Simulation summary

Q: What does HSE06 give for Li2UTe3 (space group C2/m, No. 12)?
A: The net magnetic moment is 0.33 μB/atom.

Task: estimate the PBEsol result for a (1 0 0)-oriented LaFeGe3 surface (space group I4mm, No. 107) (d_slab = 6.5 Å).
Answer: net magnetic moment 0.31 μB/atom

Task: estimate the PBEsol result for a (1 1 1)-oriented Ti6Al2C surface (space group Fm-3m, No. 225) (d_slab = 9.4 Å).
Answer: net magnetic moment 0.18 μB/atom

Q: What does EV93 give for a (1 1 0)-oriented arsenopyrite-type FeAsSe surface (d_slab = 11.8 Å) (remark: doubtful)?
A: The net magnetic moment is 0.33 μB/atom.

Q: What does LDA give for Mo2CrWMn2Al2 (space group P-4m2, No. 115)?
A: The net magnetic moment is 0.19 μB/atom.

Q: What does r²SCAN give for a (11-20) film of NiF3 (about 10 Å thick, with Br for the outermost F)?
A: The net magnetic moment is 0.39 μB/atom.

Task: estimate the HSE06 result for the (110) surface of Pt4Ni5 (space group C2/m) (10.0 Å film).
Answer: net magnetic moment 0.79 μB/atom

Q: What does revTPSS give for Cr2Se2ClI (space group Pmm2)?
A: The net magnetic moment is 1.00 μB/atom.

Task: estimate the vdW-DF2 result for a two-dimensional crystal of TiMnSe4 (space group C2/m, No. 12) (1L nanosheet).
Answer: net magnetic moment 0.47 μB/atom

Task: estimate the HSE06 result for RhPt2Ni5 (space group I4/mmm, No. 139).
Answer: net magnetic moment 0.83 μB/atom

Q: What does PBEsol give for a (11-20)-oriented slab of Ce2In (thickness ≈ 8 Å, La substituted for the outermost Ce)?
A: The net magnetic moment is 0.38 μB/atom.

Task: estimate the HSE06 result for Co7Ga3 (space group C2/m, No. 12).
Answer: net magnetic moment 1.15 μB/atom

Task: estimate the HSE06 result for a (0 0 1)-oriented orthorhombic perovskite ScVO3 surface (d_slab = 7.5 Å).
Answer: net magnetic moment 0.40 μB/atom

Q: What does optB88-vdW give for a sheet of Ca2MnI6 (space group R-3) (1 layer)?
A: The net magnetic moment is 0.56 μB/atom.

Task: estimate the PBEsol result for a (100)-oriented slab of ScMnSi (thickness ≈ 8 Å, indices referred to the ordered cell, V substituted for the outermost Mn).
Answer: net magnetic moment 0.07 μB/atom

Task: estimate the PBEsol result for the (10-10) surface of CoAg2Cu3 (space group P-3m1) (9.2 Å film).
Answer: net magnetic moment 0.28 μB/atom